{"formula": "rhombohedral HInS₂", "sg": "R3m", "xc": "rSCAN", "remark": "doubtful: it includes the strain energy of another functional's geometry", "formation energy [eV per atom]": -0.52}
{"formula": "orthorhombic Ru₃RhAl₄", "sg": "Pmmm", "xc": "DFT-r2SCAN", "formation energy [eV per atom]": -0.85}
{"formula": "BaCuZnAl", "sg": "R3m", "xc": "SevenNet-0 (machine-learned potential)", "formation energy [eV per atom]": -0.24}
{"formula": "PdAg", "sg": "Fd-3m", "xc": "revTPSS", "remark": "doubtful: it includes the strain energy of another functional's geometry", "formation energy [eV per atom]": -0.05}
{"formula": "hexagonal NaICl₂", "sg": "P6₃/mmc", "xc": "DFT-PBEsol", "formation energy [eV per atom]": -1.09}
{"formula": "HfNbZn2", "sg": "Fm-3m", "xc": "DFT-HSE06", "formation energy [eV per atom]": -0.01}
{"formula": "WO2", "sg": "I4/mmm", "xc": "DFT (LDA)", "remark": "doubtful: it includes the strain energy of another functional's geometry", "formation energy [eV per atom]": -1.85, "measured": "WO2 (P21/c): formation enthalpy = -570 kJ/mol, or -1.97 eV/atom (298 K)"}
{"formula": "tetragonal Rb₂MnI₄", "sg": "I4/mmm", "xc": "DFT-HSE06", "formation energy [eV per atom]": -1.39}
{"formula": "orthorhombic Pt₂PdAl", "sg": "Fmmm", "xc": "MACE-MPA-0 (machine-learned potential)", "formation energy [eV per atom]": -0.69}
{"formula": "MgPb3Se3Te", "sg": "R3m", "xc": "DFT-r2SCAN", "formation energy [eV per atom]": -0.69}
{"formula": "orthorhombic ordered Mg₀.₇₅Cd₀.₂₅As₂", "sg": "C222", "xc": "DFT-r2SCAN", "formation energy [eV per atom]": -0.36}
{"formula": "monoclinic ordered TaWSe₃Te₀.₅S₀.₅", "sg": "Cm", "xc": "PET-OMat-S (machine-learned potential)", "remark": "doubtful: it includes the strain energy of another functional's geometry", "formation energy [eV per atom]": -0.64}
{"formula": "monoclinic ordered BiSbSTe₁.₅Se₀.₅", "sg": "Cm", "xc": "HSE06+D3(BJ)", "formation energy [eV per atom]": -0.25}
{"formula": "Cu2Ga2SeS3", "sg": "C2", "xc": "DFT (LDA)", "formation energy [eV per atom]": -0.62}
{"formula": "orthorhombic LaPdZn₂Si", "sg": "Imm2", "xc": "WC", "remark": "doubtful: it includes the strain energy of another functional's geometry", "formation energy [eV per atom]": -0.62}
{"formula": "MgZn3STe2Se", "sg": "Pmm2", "xc": "DFT-PBEsol", "formation energy [eV per atom]": -0.64}